Simulation summary

Hg3ZnS4 (space group P-43m), free holes | r2SCAN + SOC (remark: The undoped crystal's own electrons and holes change the coefficient by 10 μV/K or more up to 10¹⁹ per cm³ at 600 K and up to 10¹⁹ at 900 K, and the second set's often at heavier doping and lower temperature too. Those values, of which some even have their sign reversed, hang on the gap, and on giving electrons and holes the same relaxation time. r2SCAN usually makes a gap too narrow. HSE06 gives these bands a gap of 1.04 eV) | thermoelectric power at 600 K and a carrier density of 1e+18 cm⁻³: 141 μV/K | thermoelectric power at 600 K and a carrier density of 1e+19 cm⁻³: 482 μV/K | thermoelectric power at 600 K and a carrier density of 1e+20 cm⁻³: 299 μV/K | thermoelectric power at 600 K and a carrier density of 1e+21 cm⁻³: 123 μV/K
Ca3Ga4O9 (space group Cmm2), free holes | HSE06 + SOC (remark: The holes are so heavy that they may hop rather than move in bands, which the calculation assumes) | thermoelectric power at 600 K and a carrier density of 1e+18 cm⁻³: 721 μV/K | thermoelectric power at 600 K and a carrier density of 1e+19 cm⁻³: 522 μV/K | thermoelectric power at 600 K and a carrier density of 1e+20 cm⁻³: 324 μV/K | thermoelectric power at 600 K and a carrier density of 1e+21 cm⁻³: 133 μV/K
LiBiF4 (space group I4_1/a), free holes | r2SCAN + SOC | thermoelectric power at 600 K and a carrier density of 1e+18 cm⁻³: 757 μV/K | thermoelectric power at 600 K and a carrier density of 1e+19 cm⁻³: 559 μV/K | thermoelectric power at 600 K and a carrier density of 1e+20 cm⁻³: 361 μV/K | thermoelectric power at 600 K and a carrier density of 1e+21 cm⁻³: 166 μV/K
Mo2Te3Se (space group P3m1), CB electrons | r2SCAN + SOC (remark: The undoped crystal's own electrons and holes change the coefficient by 10 μV/K or more up to 10¹⁸ per cm³ at 600 K and up to 10¹⁹ at 900 K, and the second set's often at heavier doping and lower temperature too. Those values hang on the gap, and on giving electrons and holes the same relaxation time. r2SCAN usually makes a gap too narrow. HSE06 gives these bands a gap of 0.94 eV) | thermoelectric power at 600 K and a carrier density of 1e+18 cm⁻³: -583 μV/K | thermoelectric power at 600 K and a carrier density of 1e+19 cm⁻³: -464 μV/K | thermoelectric power at 600 K and a carrier density of 1e+20 cm⁻³: -274 μV/K | thermoelectric power at 600 K and a carrier density of 1e+21 cm⁻³: -111 μV/K
Sr4Nb2O9 (space group P6_3/m), free holes | HSE06 + SOC | thermoelectric power at 600 K and a carrier density of 1e+18 cm⁻³: 795 μV/K | thermoelectric power at 600 K and a carrier density of 1e+19 cm⁻³: 597 μV/K | thermoelectric power at 600 K and a carrier density of 1e+20 cm⁻³: 398 μV/K | thermoelectric power at 600 K and a carrier density of 1e+21 cm⁻³: 198 μV/K
Ag2AlF5 (space group Immm), holes | HSE06 + SOC (remark: The holes are so heavy that they may hop rather than move in bands, which the calculation assumes) | thermoelectric power at 600 K and a carrier density of 1e+18 cm⁻³: 841 μV/K | thermoelectric power at 600 K and a carrier density of 1e+19 cm⁻³: 643 μV/K | thermoelectric power at 600 K and a carrier density of 1e+20 cm⁻³: 445 μV/K | thermoelectric power at 600 K and a carrier density of 1e+21 cm⁻³: 253 μV/K
TiPtSi (space group F-43m), CB electrons | r2SCAN + SOC (remark: The undoped crystal's own electrons and holes change the coefficient by 10 μV/K or more up to 10¹⁸ per cm³ at 900 K, and the second set's often at heavier doping and lower temperature too. Those values hang on the gap, and on giving electrons and holes the same relaxation time. HSE06 gives these bands a gap of 1.55 eV) | thermoelectric power at 600 K and a carrier density of 1e+18 cm⁻³: -620 μV/K | thermoelectric power at 600 K and a carrier density of 1e+19 cm⁻³: -423 μV/K | thermoelectric power at 600 K and a carrier density of 1e+20 cm⁻³: -232 μV/K | thermoelectric power at 600 K and a carrier density of 1e+21 cm⁻³: -85 μV/K
LiBeBO3 (space group P-1), CB electrons | HSE06 + SOC | thermoelectric power at 600 K and a carrier density of 1e+18 cm⁻³: -534 μV/K | thermoelectric power at 600 K and a carrier density of 1e+19 cm⁻³: -338 μV/K | thermoelectric power at 600 K and a carrier density of 1e+20 cm⁻³: -159 μV/K | thermoelectric power at 600 K and a carrier density of 1e+21 cm⁻³: -71 μV/K
PtSnS (space group Pca2_1), free holes | HSE06 + SOC | thermoelectric power at 600 K and a carrier density of 1e+18 cm⁻³: 661 μV/K | thermoelectric power at 600 K and a carrier density of 1e+19 cm⁻³: 464 μV/K | thermoelectric power at 600 K and a carrier density of 1e+20 cm⁻³: 273 μV/K | thermoelectric power at 600 K and a carrier density of 1e+21 cm⁻³: 104 μV/K
CdSbP (space group C2), electrons | HSE06 + SOC | thermoelectric power at 600 K and a carrier density of 1e+18 cm⁻³: -456 μV/K | thermoelectric power at 600 K and a carrier density of 1e+19 cm⁻³: -266 μV/K | thermoelectric power at 600 K and a carrier density of 1e+20 cm⁻³: -114 μV/K
calcium pyrovanadate (space group P-1), CB electrons | HSE06 + SOC (remark: The electrons are so heavy that they may hop rather than move in bands, which the calculation assumes) | thermoelectric power at 600 K and a carrier density of 1e+18 cm⁻³: -871 μV/K | thermoelectric power at 600 K and a carrier density of 1e+19 cm⁻³: -672 μV/K | thermoelectric power at 600 K and a carrier density of 1e+20 cm⁻³: -474 μV/K | thermoelectric power at 600 K and a carrier density of 1e+21 cm⁻³: -275 μV/K
Ca2CdP2 (space group Cmc2_1), CB electrons | r2SCAN + SOC | thermoelectric power at 600 K and a carrier density of 1e+18 cm⁻³: -603 μV/K | thermoelectric power at 600 K and a carrier density of 1e+19 cm⁻³: -407 μV/K | thermoelectric power at 600 K and a carrier density of 1e+20 cm⁻³: -224 μV/K | thermoelectric power at 600 K and a carrier density of 1e+21 cm⁻³: -83 μV/K
Ag2Ga2Te3Se (space group C2), CB electrons | HSE06 + SOC | thermoelectric power at 600 K and a carrier density of 1e+18 cm⁻³: -300 μV/K | thermoelectric power at 600 K and a carrier density of 1e+19 cm⁻³: -131 μV/K | thermoelectric power at 600 K and a carrier density of 1e+20 cm⁻³: -54 μV/K
calcium hafnate (space group R-3c), CB electrons | HSE06 + SOC | thermoelectric power at 600 K and a carrier density of 1e+18 cm⁻³: -528 μV/K | thermoelectric power at 600 K and a carrier density of 1e+19 cm⁻³: -332 μV/K | thermoelectric power at 600 K and a carrier density of 1e+20 cm⁻³: -159 μV/K | thermoelectric power at 600 K and a carrier density of 1e+21 cm⁻³: -84 μV/K
gold(I) fluoride (space group P2_1/m), free holes | HSE06 + SOC | thermoelectric power at 600 K and a carrier density of 1e+18 cm⁻³: 150 μV/K | thermoelectric power at 600 K and a carrier density of 1e+19 cm⁻³: 200 μV/K | thermoelectric power at 600 K and a carrier density of 1e+20 cm⁻³: 124 μV/K
alpha-PbO2-type magnesium fluoride, free holes | HSE06 + SOC (remark: The holes are so heavy that they may hop rather than move in bands, which the calculation assumes) | thermoelectric power at 600 K and a carrier density of 1e+18 cm⁻³: 901 μV/K | thermoelectric power at 600 K and a carrier density of 1e+19 cm⁻³: 703 μV/K | thermoelectric power at 600 K and a carrier density of 1e+20 cm⁻³: 505 μV/K | thermoelectric power at 600 K and a carrier density of 1e+21 cm⁻³: 311 μV/K
TeSe2 (space group R-3m), CB electrons | r2SCAN + SOC (remark: The undoped crystal's own electrons and holes change the coefficient by 10 μV/K or more up to 10¹⁸ per cm³ at 300 K, up to 10¹⁹ at 600 K and up to 10²⁰ at 900 K, and the second set's often at heavier doping and lower temperature too. Those values hang on the gap, and on giving electrons and holes the same relaxation time. r2SCAN usually makes a gap too narrow. HSE06 gives these bands a gap of 0.32 eV) | thermoelectric power at 600 K and a carrier density of 1e+18 cm⁻³: -66 μV/K | thermoelectric power at 600 K and a carrier density of 1e+19 cm⁻³: -130 μV/K | thermoelectric power at 600 K and a carrier density of 1e+20 cm⁻³: -89 μV/K
Ca5P3F (space group P6_3/mcm), free holes | r2SCAN + SOC | thermoelectric power at 600 K and a carrier density of 1e+18 cm⁻³: 403 μV/K | thermoelectric power at 600 K and a carrier density of 1e+19 cm⁻³: 214 μV/K | thermoelectric power at 600 K and a carrier density of 1e+20 cm⁻³: 75 μV/K
hexagonal barium titanium sulfide (space group P6_3/mmc), free holes | r2SCAN + SOC (remark: The undoped crystal's own electrons and holes change the coefficient by 10 μV/K or more up to 10²⁰ per cm³ at 300 K, up to 10²⁰ at 600 K and up to 10²¹ at 900 K, and the second set's often at heavier doping and lower temperature too. Those values, of which some even have their sign reversed, hang on the overlap, and on giving electrons and holes the same relaxation time. r2SCAN can close a real gap. HSE06 gives these bands a gap of 0.17 eV) | thermoelectric power at 600 K and a carrier density of 1e+18 cm⁻³: -12 μV/K | thermoelectric power at 600 K and a carrier density of 1e+19 cm⁻³: -5 μV/K | thermoelectric power at 600 K and a carrier density of 1e+20 cm⁻³: 57 μV/K | thermoelectric power at 600 K and a carrier density of 1e+21 cm⁻³: 133 μV/K
zinc telluride (space group P6_3mc), CB electrons | HSE06 + SOC | thermoelectric power at 600 K and a carrier density of 1e+18 cm⁻³: -324 μV/K | thermoelectric power at 600 K and a carrier density of 1e+19 cm⁻³: -154 μV/K | thermoelectric power at 600 K and a carrier density of 1e+20 cm⁻³: -114 μV/K
L12 LuAl3, CB electrons | r2SCAN + SOC (remark: The undoped crystal's own electrons and holes change the coefficient by 10 μV/K or more up to 10²¹ per cm³ at 300 K, up to 10²¹ at 600 K and up to 10²¹ at 900 K, and the second set's often at heavier doping and lower temperature too. Those values, of which some even have their sign reversed, hang on the overlap, and on giving electrons and holes the same relaxation time. r2SCAN can close a real gap. HSE06 gives these bands no gap) | thermoelectric power at 600 K and a carrier density of 1e+18 cm⁻³: 0 μV/K | thermoelectric power at 600 K and a carrier density of 1e+19 cm⁻³: 0 μV/K | thermoelectric power at 600 K and a carrier density of 1e+20 cm⁻³: 0 μV/K | thermoelectric power at 600 K and a carrier density of 1e+21 cm⁻³: 1 μV/K
RbAlAs2O7 (space group P-1), CB electrons | r2SCAN + SOC | thermoelectric power at 600 K and a carrier density of 1e+18 cm⁻³: -494 μV/K | thermoelectric power at 600 K and a carrier density of 1e+19 cm⁻³: -298 μV/K | thermoelectric power at 600 K and a carrier density of 1e+20 cm⁻³: -125 μV/K
KC3O3 (space group Fddd), electrons | r2SCAN + SOC (remark: The undoped crystal's own electrons and holes change the coefficient by 10 μV/K or more up to 10¹⁸ per cm³ at 900 K, and the second set's often at heavier doping and lower temperature too. Those values hang on the gap, and on giving electrons and holes the same relaxation time. r2SCAN usually makes a gap too narrow. HSE06 gives these bands a gap of 1.79 eV) | thermoelectric power at 600 K and a carrier density of 1e+18 cm⁻³: -769 μV/K | thermoelectric power at 600 K and a carrier density of 1e+19 cm⁻³: -570 μV/K | thermoelectric power at 600 K and a carrier density of 1e+20 cm⁻³: -372 μV/K | thermoelectric power at 600 K and a carrier density of 1e+21 cm⁻³: -175 μV/K
lutetium oxyiodide (space group P4/nmm), free holes | HSE06 + SOC | thermoelectric power at 600 K and a carrier density of 1e+18 cm⁻³: 740 μV/K | thermoelectric power at 600 K and a carrier density of 1e+19 cm⁻³: 542 μV/K | thermoelectric power at 600 K and a carrier density of 1e+20 cm⁻³: 348 μV/K | thermoelectric power at 600 K and a carrier density of 1e+21 cm⁻³: 164 μV/K